{"compound": "monoclinic HfO2", "space_group": "P21/c", "system": "Ca on Hf's site next to Ta on Hf's site, charge 0, spin 1/2, about C1 symmetry, nucleus: O with 1 O at 2.12 Å and 4 Hf at 2.21 to 2.36 Å, 2.12 Å from the atom with the most spin", "method": "r²SCAN on HSE06 geometries", "remark": "this charge is never the stable one", "quadrupole coupling eQVzz/h of ¹⁷O [MHz]": -5.65, "net spin on the atom (in its Voronoi cell) [electrons]": 0.365}
{"compound": "vacancy left by removing one Si atom from the Si-terminated (101) surface of ThSi2-type LaSi2", "system": "ideal cut", "method": "r2SCAN meta-GGA", "remark": "not checked against measurements; its lowest form is 2 × Si vacancy plus Si adatom; a lower form of the defect may exist; may not be converged with the cell's size; uses lower magnetic states in which it wasn't relaxed; another, rearranged cut of this plane is lower; this ideal face wouldn't be stable in equilibrium", "effective formation energy (against the bulk, stoichiometric crystal at 300 °C) [eV]": -0.66}
{"compound": "single Re atom on freestanding graphene with an alternating N/O-substituted divacancy of 4 rim atoms", "method": "r²SCAN+rVV10", "remark": "not checked against measurements; the atom falls into the opening, which then holds it; leaving the opening costs more", "barrier to pass through the sheet from where it lands [eV]": 0.00}
{"compound": "CHCHCHCHCC adsorbed on Rh(100)", "method": "rev-vdW-DF2", "net Bader charge on the adsorbate [e]": -0.65, "work function change on adsorption (one adsorbate per 1.16 nm²) [eV]": -0.60, "highest harmonic wavenumber of the adsorbate [cm-1]": 3042}
{"compound": "TS3, H3PO4-assisted Si-O hydrolysis of SiF3-OSi(OSiH3)3 (SiO2 cluster), aq.", "system": "3 further explicit waters, etchant at 1 mol/L, associative path; at this point: 2 H transfers", "method": "B3LYP-D4/C-PCM", "Si-O distance (bond to the leaving group) [Å]": 1.828, "magnitude of the imaginary frequency [cm-1]": 510}
{"compound": "zinc-blende SiGe", "space_group": "F-43m", "system": "Au on Si's site, an ordered alloy, charge 0, spin 1/2, about Cs symmetry, nucleus: Ge with 3 Si at 2.35 to 2.43 Å and 1 Au at 2.47 Å, 3.9 Å from the atom with the most spin", "method": "r²SCAN on HSE06 geometries", "remark": "not the lowest state that a search found; the ground state is unsure; sensitive to the k-mesh", "net spin on the atom (in its Voronoi cell) [electrons]": -0.069}
{"compound": "rutile (O2Ti)", "system": "substitutional Au impurity at the Ti site, net spin 0 μB at charge -1 and 1 μB at charge -2", "method": "r2SCAN meta-GGA", "remark": "depends on the cell's size; a lower state was found; such energies were too low in their lab check", "vertical photoionization energy (electron release from charge -2) [eV]": 1.47}
{"compound": "Cl on O's site in amorphous In-Ga oxide (In:Ga = 1:2)", "system": "mean over sites", "method": "HSE06 (relaxed in HSE06)", "remark": "a learned potential made the glass; not checked against measurements", "Fermi level, counted upwards from the conduction band minimum, at which the ion takes two electrons and parts into a neutral O vacancy and a distant ion (charge +1) [eV]": 0.44}
{"compound": "free-standing GaTe monolayer with an Al adatom", "method": "rev-vdW-DF2", "remark": "the same atoms are lower as another defect; not checked against measurements", "formation energy when neutral (from fcc Al) [eV]": 2.02}
{"compound": "cubic AsGa", "system": "substitutional Au impurity at the Ga site, charge 0, spin 1, about C3v symmetry, nucleus: As with 4 Ga at 2.45 Å, 6.26 Å from the atom with the most spin, mean of 3 alike", "method": "r²SCAN on HSE06 geometries", "remark": "the ground state is unsure; sensitive to the k-mesh", "quadrupole coupling eQVzz/h of ⁷⁵As [MHz]": -2.86, "net spin on the atom (in its Voronoi cell) [electrons]": 0.022}
{"compound": "β-Si3N4(0001) with 6.0 NH2 and 6.0 NH per nm², after adding 0.7 HCl per nm²", "system": "recoil ejection of Si(NH3) from the surface, kick along the outward normal to the group Si(NH3) as a whole, which has 3 Si-N bonds to the surface and whose Si lies 2.70 Å below the highest atom, 1.50 nm² cell at 0 K, one trajectory after a recoil of 33.18 eV, the departing fragment being the kicked atoms with any ligands that hung on them, less any that have broken away", "method": "r²SCAN molecular dynamics", "rise of the departing fragment (at 38.03 fs) [Å]": 3.53, "rise of the departing fragment (at 45.33 fs) [Å]": 4.03, "rise of the departing fragment (at 69.95 fs) [Å]": 4.50, "rise of the departing fragment (at 84.3 fs) [Å]": 5.05, "rise of the departing fragment (at 97.09 fs) [Å]": 5.51}
{"compound": "Sr-doped polar orthorhombic (Pca2_1) HfO2 with Sr on 3.12% of cation sites, compensating vacancies on 1.56% and uncompensated vacancies on 1.56% of the O sites", "system": "stress-free, one quasi-random Hf31SrO62 cell, uniform polarization reversal with the polar and spacer layers swapping roles", "method": "r2SCAN meta-GGA", "remark": "not checked against measurements", "energy of the reversed state relative to the start, with the dopants left in place [meV per formula unit]": 24.9, "spontaneous polarization (half the charge switched along c) [μC/cm²]": 47.8}
{"compound": "[NiBr2(H2O)4](aq)", "system": "octahedral, triplet", "method": "ωB97M-V/SMD//B3LYP-D4 with 12 explicit outer waters", "total intrinsic atomic orbital charge on the outer waters [e]": 0.16}
{"compound": "perovskite SrTiO3 with 1 Bi for Sr and 1 Sc for Ti in 8 formula units", "system": "one quasi-random cell, stress-free, space group R3, pseudocubic axes a ≤ b ≤ c", "method": "DFT (PBEsol)", "remark": "the same calculation in PBEsol on the r2SCAN+rVV10 structure missed its lab check", "optical permittivity along a": 5.83, "optical permittivity along b": 5.83, "optical permittivity along c": 5.83}
{"compound": "NbSi2", "space_group": "P6222", "system": "free-standing 1.62 nm thick (10-10) film, 23 atomic layers, both faces Si-terminated and cut 0.66 Å above the next Si layer", "method": "PBEsol + non-self-consistent spin-orbit coupling on rescaled r²SCAN geometries", "density of states at the Fermi level [states/(eV atom)]": 0.532}
{"compound": "bare Cu(100)", "system": "N atom (bonded to 5 Cu of the surface) of adsorbed atomic N, coverage 0.99 per nm²", "method": "r²SCAN on r²SCAN+rVV10 geometries", "Bader charge of N (ground state) [e]": -1.13, "Bader charge of N (with the core hole, counting its charge) [e]": -1.14, "adsorbate's gain of Bader electrons with the core hole (which overstates the charge transfer)": 1.01}
{"compound": "the reaction CH3* → CH2* + H* on Si-terminated NiSi2(111) precovered with 3.5 CH3 per nm²", "system": "1.15 nm² cell", "method": "optB88-vdW//rev-vdW-DF2", "remark": "not checked against measurements", "reaction energy (each species adsorbed separately) [eV]": 0.89}
{"compound": "HfO4Zr", "space_group": "Pc", "system": "Ta–Y complex (Ta_Hf–Y_Zr), polar orthorhombic phase, Hf and Zr in alternate (001) planes, charge -1, spin 1/2, about C1 symmetry, nucleus: Ta with 7 O at 1.95 to 2.29 Å, part of the defect and with the most spin", "method": "DD-PBE0 on HSE06 geometries", "remark": "transition-metal guests' couplings missed their lab check; much of the isotropic part may be the PAW potential's error; the PAW potential made test molecules' isotropic parts too large; the orbital term is left out, and may be large; the isotropic part lacks core polarization", "isotropic ¹⁸¹Ta hyperfine coupling a [MHz]": -520}
{"compound": "(111) surface of SrF2", "system": "reaction SrBr* + F* → Sr vacancy + SrFBr(g) at a top Sr atom (originally bonded to 7 F), 1.29 nm² cell", "method": "rev-vdW-DF2//r²SCAN+rVV10", "remark": "not checked against measurements", "desorption energy of the etch product [eV]": 6.08}
{"compound": "Ga2O3 in the amorphous state", "system": "O atom (bonded to 3 Ga at 1.87 to 1.91 Å), defect-free, quenched sample 8", "method": "r2SCAN meta-GGA", "remark": "such values missed their lab check; a learned potential made the glass", "quadrupole coupling C_Q of ¹⁷O [MHz]": 6.15, "field-gradient asymmetry η": 0.35}
{"compound": "pristine Al(111)", "system": "surface Al atom (bonded to 6 Al, and to N of the adsorbate; 0.4 Å above the adsorbate-free surface's top heavy atom; one of 3 alike) beside reacted Sn(NMe2)4 (split into C6H18N3Sn (on Al) and C2H6N (on Al)), coverage 0.91 per nm²", "method": "r²SCAN+rVV10", "remark": "other products may be lower", "shortest bond length Al-Al [Å]": 2.80, "longest bond length Al-Al [Å]": 2.99, "bond length Al-N (to the adsorbate) [Å]": 1.93}
{"compound": "amorphous oxide of In and Zn in the atomic ratio 1:1", "system": "In atom (bonded to 5 O and 1 H; to 6 O without the defect; 2.00 Å from the defect) at an O vacancy holding one H (charge +1; as H on metal; the missing O was bonded to 1 In and 3 Zn; nearest metals Zn at 2.0 Å, In at 2.2 Å, Zn at 2.3 Å, In at 3.0 Å and Zn at 3.1 Å)", "method": "r2SCAN meta-GGA", "remark": "such values missed their lab check, which had only other elements; a learned potential made the glass; includes a lasting rearrangement of the glass", "quadrupole coupling C_Q of ¹¹⁵In [MHz]": -132, "field-gradient asymmetry η": 0.61}
{"compound": "bond scission in TiF4* yielding TiF3* + F* on Al-terminated Al3Ti(110) after adsorption of an additional 17.1 Al atoms nm⁻²", "system": "1.4 nm² cell", "method": "RPBE//rev-vdW-DF2", "remark": "a structure isn't fully relaxed; DFT didn't follow the whole path", "activation barrier from the adsorbed reactant [eV]": 0.17, "energy of the transition state relative to the gas-phase reactant [eV]": 0.24}
{"compound": "O4SiZr", "space_group": "I41/amd", "system": "Y–Y complex (Y_Zr–Y_Zr), charge -1, spin 1/2, about Cs symmetry, nucleus: Zr with 8 O at 2.12 to 2.30 Å, 4.1 Å from the atom with the most spin", "method": "r²SCAN on HSE06 geometries", "remark": "the isotropic part lacks core polarization; in a test radical the isotropic part was over 25% off the all-electron value", "axial ⁹¹Zr hyperfine coupling b (A∥ = a + 2b) [MHz]": -0.24}